Calculated properties

isolated slab with 6 metal-atom layers built from bulk ferroelectric Pca21 ZrO2 in the (010) orientation, polar axis c, 2×1 cell, bare, doped with 1 Si for Zr per 54 Å² cell, dopants in the middle layers
functional: LDA on r²SCAN+rVV10 geometries
remark: not checked against measurements
solution energy with α-cristobalite consumed and monoclinic ZrO2 released: 0.590 eV per Si
magnitude of the change in the vacuum-level step ΔE_vac due to doping: 0.09 eV